Computed values

formula & symmetry & theory & remark & result \\
\hline
Cs₂MgPbS₄ & No. 121 & PBEsol & - & max. Γ phonon freq. (computed cell) 324.4 cm^-1 \\
CdCu2ZnO4 & P-42m & HSEsol & - & max. Γ phonon freq. (computed cell) 639.5 cm^-1; highest spin magnetic moment among all atomic sites 0.730 μB \\
AlInSe₄ & No. 12 & optPBE-vdW & - & max. Γ phonon freq. (computed cell) 314.9 cm^-1 \\
fluorite zirconium(IV) oxide & - & PET-MAD-S 1.6 (machine-learned potential) & - & max. Γ phonon freq. (computed cell) 689.5 cm^-1 \\
CuAgAl2Br8 & C2 & r2SCAN & - & max. Γ phonon freq. (computed cell) 406.0 cm^-1 \\
Cs₂SnPbSb₂ & No. 6 & PET-MAD-S 1.6 (machine-learned potential) & - & max. Γ phonon freq. (computed cell) 148.3 cm^-1; energy relative to the composition-weighted average of CsSnSb and CsPbSb in their P3m1 forms 0.969 meV per atom \\
EuLaZnIn & No. 44 & PET-OMat-S (machine-learned potential) & - & max. Γ phonon freq. (computed cell) 112.5 cm^-1 \\
CuAgIn₂S₄ & No. 82 & PET-OMAD-S (machine-learned potential) & - & max. Γ phonon freq. (computed cell) 312.6 cm^-1; energy relative to the composition-weighted average of CuInS₂ and AgInS₂ in their I4̄2d forms 4.773 meV per atom \\
Y₂Mn₄Sn₃Si & No. 38 & r2SCAN & not the ground state; doubtful: the cells may be in different spin or electronic states, so their differences needn't come from the stated change & max. Γ phonon freq. (computed cell) 344.2 cm^-1 \\
As & R-3m & vdW-DF-cx & - & max. Γ phonon freq. (computed cell) 324.7 cm^-1 \\
SrCa₃Cd₂O₆ & No. 5 & HSE06 & - & max. Γ phonon freq. (computed cell) 478.7 cm^-1; energy relative to the composition-weighted average of SrCa₅O₆ and SrCd₅O₆ in their C2/m forms -10.69 meV per atom \\
HfTiTe₄ & No. 44 & PET-OMat-S (machine-learned potential) & - & max. Γ phonon freq. (computed cell) 198.8 cm^-1 \\